[HSE06 hybrid DFT] Au2Pd3La in P6/mmm, constrained to the SrPd3Au2 lattice: calculated band gap = 0.00 eV
[HSE06 hybrid DFT] chalcopyrite magnesium silicon diphosphide, [110] axis strained uniaxially by +2%: calculated direct gap Eg,dir = 1.892 eV; vs lab value: unstrained MgSiP2 (chalcopyrite, I-42d): band gap = 2.03 eV (298 K, pseudodirect, E perpendicular to c, photoconductivity)